First-principles data

With r²SCAN molecular dynamics, we obtain for the recoil ejection of SiF from the surface of initially bare β-Si3N4(10-10), then modified (added HF: 0.8 per nm²) (kick along the outward normal to the group SiF as a whole, which has 3 Si-N bonds to the surface and whose Si lies 1.58 Å below the highest atom, 1.32 nm² cell at 0 K) (remark: not checked against measurements) an outward translational energy of desorbed SiF (estimated, 15.37 eV recoil) of 0.64 eV and an outward translational energy of desorbed SiF (estimated, 17.73 eV recoil) of 3.42 eV.